Fe4Pd6ZnAg in I4/mmm / SevenNet-0 (machine-learned potential) / heat of formation -0.15 eV atom⁻¹
rhombohedral AuMg2Ba in R3m, rhombohedral / r2SCAN meta-GGA / in-plane ρ_0 × λ (⊥ c) 14.50 10⁻¹⁶ Ω m² / c-axis resistivity–mean free path product 24.61 10⁻¹⁶ Ω m²
monoclinic Al2NiS4 in C2/m, monoclinic / rVV10 / conduction-band effective mass 1.32 mₑ
trigonal Zn2SeTe in P3m1, trigonal / r2SCAN+D4 / direction-averaged hole mass m_h (harmonic mean) 0.278 mₑ
hexagonal NbTi2Ge3 in P-6m2, hexagonal / DFT (PBEsol) / D_calc 7.016 g/cc / average nearest-neighbor distance 2.707 Å / cell length a 2.962 Å / lattice parameter c 12.66 Å / Ge-site bond length averaged over the 12 nearest neighbours 2.839 Å
orthorhombic Al5Ag in Pmmm, orthorhombic / r2SCAN meta-GGA / volume per atom 16.2 Å3/atom
rhombohedral Ge2SSe in R-3m, rhombohedral / AM05 / heat of formation -0.26 eV atom⁻¹
CaAgMgSi2 in I-4m2, on the lattice of CaAgZnSi2 / HSE06 hybrid DFT / calculated band gap 0.00 eV
orthorhombic W3Ta in Immm, orthorhombic, -1% biaxial strain in the (001) plane / PET-OMAD-S (machine-learned potential) / frequency of the lowest Γ-point optical mode (negative values denote imaginary frequencies) 134.0 1/cm
tetragonal Al2At3 in I41/amd, tetragonal, on the lattice of Tl2At3 / DFT-LDA / calculated band gap 0.00 eV
rhombohedral HgCu2O3 in R-3m, rhombohedral / r2SCAN meta-GGA (remark: without LO-TO splitting) / highest optical phonon frequency at Γ 559 1/cm
monoclinic Al2Ga2InP3Sb2 in Cm, monoclinic / r2SCAN+D3(BJ) / direction-averaged hole mass m_h (harmonic mean) 0.289 mₑ / ΔE_mix vs. Imm2 Ga3Al2P3Sb2 and Imm2 In3Al2P3Sb2 12.74 meV atom⁻¹
rhombohedral PtCu in R-3m, rhombohedral / DFT-LDA / N(E) within ~0.2 eV of E_F 0.541 states/eV per atom / Fermi velocity averaged over the Fermi surface 6.167 10⁵ m/s
monoclinic Al2Ga2N3P in Cm, monoclinic / DFT-LDA / volume per atom 12.8 Å3/atom
tetragonal Rh2MoW in P4/mmm, tetragonal / SOGGA / N(E) within ~0.2 eV of E_F 0.468 states/eV per atom / Fermi velocity averaged over the Fermi surface 7.230 10⁵ m/s / polycrystalline shear modulus in the Voigt-Reuss-Hill approximation 173.5 GPa / VRH Young's modulus 440.5 GPa / elastic stiffness c11 644.7 GPa / elastic stiffness c12 99.33 GPa
cubic Sn2Pd in Fm-3m, cubic, -3% uniaxial strain along [001] / DFT (PBEsol) (remark: without LO-TO splitting) / highest optical phonon frequency at Γ 146 1/cm
cubic NiMoTiHf in F-43m, cubic / r2SCAN meta-GGA / heat of formation -0.23 eV atom⁻¹
cubic Ni2LiSi in Fm-3m, cubic / AM05 / frequency of the lowest Γ-point optical mode (negative values denote imaginary frequencies) 204.3 1/cm
cubic TaKF6 in Fm-3m, cubic / DFT-LDA / calculated direct band gap 6.634 eV
monoclinic LiC2S2 in C2/m, monoclinic / MACE-MPA-0 (machine-learned potential) / heat of formation -0.17 eV atom⁻¹
orthorhombic Cs3FrBr4 in Cmmm, orthorhombic / r2SCAN+D3(BJ)+SOC / heat of formation -2.16 eV atom⁻¹
orthorhombic BaSi2 / AM05 / calculated band gap 0.81 eV [experiment: band gap 1.3 eV (orthorhombic, BaSi2 type, 300 K, indirect; one of two listed values)]
Rb2AsOF5 in I4mm, +0.5% biaxial strain in the (110) plane / r2SCAN meta-GGA / (110) out-of-plane strain -0.495 %
CsBr2 in C2/m / DFT (PBEsol) / frequency of the lowest Γ-point optical mode (negative values denote imaginary frequencies) 14.77 1/cm
rhombohedral CoV3Ta2 in R-3m, rhombohedral / BEEF-vdW / N(E) within ~0.2 eV of E_F 1.242 states/eV per atom
tetragonal BiCuOTe in P4/nmm, tetragonal, +1.5% uniaxial strain along [100] / r2SCAN meta-GGA / volume per atom 19.7 Å3/atom
HfTiRu2 in Fm-3m / r2SCAN meta-GGA / cell length a 6.306 Å / D_calc 11.35 g/cc / average nearest-neighbor distance 2.731 Å / shortest Hf–neighbor distance in the first coordination shell 2.731 Å / first-shell Hf bond distance (max.) 2.731 Å
monoclinic In3Hg2CdSb3O3 in Cm, monoclinic / MACE-MPA-0 (machine-learned potential) (remark: without LO-TO splitting) / highest optical phonon frequency at Γ 549 1/cm
tetragonal IrLaCa2Sr in P4/mmm, tetragonal / DFT (PBEsol) / B_0 37 GPa
orthorhombic GaRuAl in Cmcm, orthorhombic / HSEsol / frequency of the lowest Γ-point optical mode (negative values denote imaginary frequencies) 143.2 1/cm
monoclinic CsHS in P21/m, monoclinic / r2SCAN meta-GGA / static k value 6.5
triclinic AlSeH in P1, triclinic, on the lattice of GaSeH / evGW0@r2SCAN / calculated direct band gap 4.141 eV